DFT results

BaCaCdSb2 [Cmc21]; PET-MAD-S 1.6 (machine-learned potential); bulk modulus: 36 GPa
Pb5C3Ge2 [I-4m2]; PET-OMat-S (machine-learned potential); bulk modulus: 56 GPa
Sr2PtZn [R3m]; PET-OMAD-S (machine-learned potential); bulk modulus: 32 GPa
La2PtCuC [P4/mmm]; SevenNet-0 (machine-learned potential); bulk modulus: 68 GPa